Task: estimate the PET-OMat-S (machine-learned potential) result for Al₃PSb₂ [Imm2, no. 44] (+4.5% biaxial strain in the (001) plane, other dimensions held).
Answer: energy relative to the unstrained cell 39.81 meV/atom and mean in-plane stress, positive in tension 4.812 GPa

Q: What does r2SCAN meta-GGA give for Ge₂NbTi₃ [I4mm, no. 107]?
A: The lowest optical phonon at the zone centre (negative if imaginary) is 117.2 cm⁻¹.